Computed values

Compound; System; Theory; Remark; ²H quadrupolar coupling constant (C_Q) [MHz]; EFG asymmetry parameter η
amorphous In-Ga-Zn oxide (In:Ga:Zn = 4:2:3); "H atom (of a hydroxyl; nearest O at 0.995 and 1.77 Å; its O has Ga at 1.89 Å (which has 5 O), Zn at 1.93 Å (4 O)) at interstitial H (charge +1; as a hydroxyl; nearest metals Ga at 2.3 Å, Zn at 2.4 Å, Ga at 2.8 Å, In at 3.1 Å and Zn at 3.2 Å)"; HSE06 on r2SCAN geometries; "such values missed their lab check, which had only other elements; a learned potential made the glass"; 0.209; 0.05